Computed values

| Formula | Case | Functional | Remark | Result |
|---|---|---|---|---|
| amorphous In-Ga-O with In:Ga = 1:1 | In atom (bonded to 7 O; to 6 O without the defect; 3.56 Å from the defect) at an O vacancy with one H 3.2 Å away (charge -1; as H on metal; the missing O was bonded to 3 In and 1 Ga; the metals nearest to the vacant site are Ga at 1.7 Å, In at 1.8 Å, In at 2.5 Å, Ga at 3.6 Å and Ga at 3.7 Å) | LAK on r²SCAN geometries | such values missed their lab check, which had only other elements; a learned potential made the glass; metals trap two of the electrons, and in HSE06 such forms are almost never as stable as charge +1 | quadrupole coupling constant C_Q of ¹¹⁵In 219 MHz |
| amorphous oxide with a metal composition of In:Ga:Zn = 10:1:1 | In atom (bonded to 5 O at 2.03 to 2.22 Å), melt-quench model no. 6, without defects | LAK on r²SCAN geometries | such values missed their lab check, which had only other elements; a learned potential made the glass | quadrupole coupling constant C_Q of ¹¹⁵In 197 MHz |
| amorphous oxide with a metal composition of In:Ga:Zn = 3:2:1 | In atom (bonded to 6 O; 2.92 Å from the defect) at an O vacancy (charge +2; the missing O was bonded to 4 In; nearest metals In at 2.3 Å, In at 2.5 Å, In at 2.6 Å, In at 2.9 Å and In at 3.2 Å) | r²SCAN | such values missed their lab check, which had only other elements; a learned potential made the glass | quadrupole coupling constant C_Q of ¹¹⁵In 199 MHz; quadrupolar asymmetry 0.33 |
| amorphous oxide with a metal composition of In:Ga:Zn = 2:3:1 | In atom (bonded to 5 O; 3.53 Å from the defect) at interstitial H (charge -1; as H on metal; nearest metals Ga at 1.7 Å, Zn at 1.7 Å, Ga at 2.5 Å, In at 3.5 Å and In at 3.6 Å) | LAK on r²SCAN geometries | such values missed their lab check, which had only other elements; a learned potential made the glass; usually not the lowest form at this charge; includes a lasting rearrangement of the glass | quadrupole coupling constant C_Q of ¹¹⁵In 269 MHz |
| amorphous In-Zn-O with In:Zn = 5:1 | In atom (bonded to 5 O at 2.00 to 2.21 Å), melt-quench model no. 6, without defects | r²SCAN with semicore states | such values missed their lab check, which had only other elements; a learned potential made the glass | quadrupole coupling constant C_Q of ¹¹⁵In 367 MHz |
| amorphous oxide with a metal composition of In:Ga:Zn = 1:3:2 | In atom (neighbours O at 2.03, 2.15, 2.24, 2.35 and 2.53 Å; H at 1.88 Å; nearest metal Zn at 3.10 Å; 1.86 Å from the defect) at an O vacancy holding one H (charge +1; as H on metal; the missing O was bonded to 2 In and 1 Ga; nearest metals In at 1.9 Å, In at 2.1 Å, Ga at 2.8 Å, Zn at 3.3 Å and Ga at 3.4 Å) | r²SCAN | such values missed their lab check, which had only other elements; a learned potential made the glass | quadrupole coupling constant C_Q of ¹¹⁵In -268 MHz; quadrupolar asymmetry 0.42 |
| amorphous In-Ga-O with In:Ga = 2:1 | In atom (bonded to 5 O at 2.08 to 2.40 Å), melt-quench model no. 6, without defects | r²SCAN with semicore states | such values missed their lab check, which had only other elements; a learned potential made the glass | quadrupole coupling constant C_Q of ¹¹⁵In -115 MHz |
| amorphous InGaZnO4 | In atom (bonded to 5 O; to 6 O without the defect; 2.81 Å from the defect) at an O vacancy with one H 2.6 Å away (charge -1; as H on metal; the missing O was bonded to 1 In, 1 Ga and 1 Zn; the metals nearest to the vacant site are In at 1.5 Å, Ga at 1.6 Å, Ga at 2.6 Å, Ga at 3.5 Å and Ga at 3.6 Å) | r²SCAN | such values missed their lab check, which had only other elements; a learned potential made the glass; the structure isn't a minimum in HSE06; metals trap two of the electrons, and in HSE06 such forms are almost never as stable as charge +1 | quadrupole coupling constant C_Q of ¹¹⁵In 311 MHz; quadrupolar asymmetry 0.22 |
| amorphous In-Ga-Zn oxide (In:Ga:Zn = 2:1:2) | In atom (bonded to 6 O; 3.01 Å from the defect) at an O vacancy with one H 2.2 Å away (charge -1; as H on metal; the missing O was bonded to 3 In and 1 Ga; the metals nearest to the vacant site are Ga at 1.6 Å, In at 2.2 Å, In at 2.5 Å, In at 2.5 Å and Ga at 3.4 Å) | HSE06 on r²SCAN geometries | such values missed their lab check, which had only other elements; a learned potential made the glass; it may ionize in a larger cell; metals trap two of the electrons, and in HSE06 such forms are almost never as stable as charge +1 | quadrupole coupling constant C_Q of ¹¹⁵In -105 MHz |
| amorphous oxide with a metal composition of In:Ga:Zn = 5:1:3 | In atom (bonded to 6 O; 3.70 Å from the defect) at interstitial H (charge -1; as H on metal; nearest metals In at 1.8 Å, In at 1.9 Å, Zn at 2.8 Å, Ga at 2.9 Å and Zn at 3.2 Å) | r²SCAN | such values missed their lab check, which had only other elements; a learned potential made the glass; usually not the lowest form at this charge | quadrupole coupling constant C_Q of ¹¹⁵In -150 MHz; quadrupolar asymmetry 0.20 |
| amorphous oxide with a metal composition of In:Ga:Zn = 5:1:6 | In atom (bonded to 6 O; 3.78 Å from the defect) at an O vacancy holding one H (charge -1; as H on metal; the missing O was bonded to 1 In, 1 Ga and 2 Zn; nearest metals Ga at 1.5 Å, Zn at 1.9 Å, In at 2.0 Å, Zn at 2.7 Å and Zn at 2.8 Å) | r²SCAN | such values missed their lab check, which had only other elements; a learned potential made the glass; it may ionize in a larger cell; metals trap two of the electrons, and in HSE06 such forms are almost never as stable as charge +1 | quadrupole coupling constant C_Q of ¹¹⁵In 182 MHz; quadrupolar asymmetry 0.39 |
| amorphous In-Zn-O with In:Zn = 1:2 | In atom (bonded to 5 O; 2.68 Å from the defect) (the higher in coupling of 2 such) at interstitial H (charge -1; as a hydroxyl; nearest metals Zn at 2.5 Å, Zn at 2.6 Å, Zn at 2.6 Å, In at 2.7 Å and In at 2.7 Å) | HSE06 on r²SCAN geometries | such values missed their lab check, which had only other elements; a learned potential made the glass; it may ionize in a larger cell; metals trap two of the electrons, and in HSE06 such forms are almost never as stable as charge +1; includes a lasting rearrangement of the glass | quadrupole coupling constant C_Q of ¹¹⁵In 496 MHz |